First-principles data

- cubic IrAl [Pm-3m], Ru_Al: PBEsol on r2SCAN geometries (remark: not checked against measurements) defect formation energy of dissolved Ru, chemical potentials fixed by bulk Ru and bulk Al 3.75 eV
- TiO2 glass, one N2 molecule, site of lowest insertion energy in one supercell, nearest atom of the unperturbed glass 2.21 Å from its center, tightest contact N–O 2.34 Å: PBE0-D3(BJ) on r2SCAN+rVV10 geometries (remark: not checked against measurements; a learned potential made the glass) solution energy (relative to the free gas, negative if bound) 1.07 eV
- NbSi2 [P6222], V on Nb's site: PBEsol on r2SCAN geometries (remark: not checked against measurements) defect formation energy of dissolved V, chemical potentials fixed by bulk V and bulk Nb 0.47 eV
- hexagonal WC (tungsten carbide) [P-6m2], one Cl atom captured by the W monovacancy, Cl in V_W (5 W, 5 C nearby), displaced host C, solution energy with vacancy formation, Cl from HCl, H2 released, μ_W = elemental W: RPBE on rescaled r2SCAN geometries (remark: not checked against measurements) dissolution energy neglecting zero-point vibrations 9.48 eV, dissolution energy with r2SCAN zero-point correction 9.50 eV